{"formula": "Al1 N1", "case": "As_Al center, charge +1, spin 1/2, about Cs symmetry, nucleus: Al with 4 N at 1.88 to 1.90 Å, 4.68 Å from the atom with the most spin, mean of 2 alike", "xc": "HSE06", "remark": "this charge is never the stable one; rough, as it's sensitive to the k-mesh; the isotropic part lacks core polarization", "²⁷Al principal hyperfine constant Aii (smallest in magnitude) [MHz]": 7.34, "intermediate-magnitude principal value of the ²⁷Al hyperfine tensor [MHz]": 7.44, "aluminum-27 A-tensor principal value with the largest magnitude [MHz]": 8.37}
{"formula": "sapphire (Al2O3)", "case": "N_i center, charge +2, spin 1/2, about C1 symmetry, nucleus: Al with 6 O at 1.79 to 2.13 Å, 2.91 Å from the atom with the most spin", "xc": "HSE06", "remark": "a lower, rearranged state exists; the isotropic part lacks core polarization", "²⁷Al principal hyperfine constant Aii (smallest in magnitude) [MHz]": 11.4, "intermediate-magnitude principal value of the ²⁷Al hyperfine tensor [MHz]": 11.5, "aluminum-27 A-tensor principal value with the largest magnitude [MHz]": 16.9}